Simulation summary

Task: estimate the transition-state theory on r2SCAN+rVV10 (no better than guessing on published processes) result for the initial uptake of (2,4-dimethylpentadienyl)(ethylcyclopentadienyl)ruthenium after the inhibitor aniline (100 Pa; a layer with a one-molecule gap in each cell wherever it stays) on bare TiN(100) compared with a-Si₃N₄ terminated by 4.3 NH₂ and 4.3 NH groups per nm² (precursor at 10 Pa) (remark: this method missed its lab check on sticking probabilities; first steps on ideal surfaces, not a film's selectivity; one patch of a glass that a learned potential made; the slab has a lower form; this approach missed its lab check on selectivity; uptake on Si3N4 may be too low; uptake on TiN(100) is rough).
Answer: log10(rate on TiN(100) / rate on Si₃N₄) at 250 °C -25.4 and log10(rate on TiN(100) / rate on Si₃N₄) at 350 °C -22.3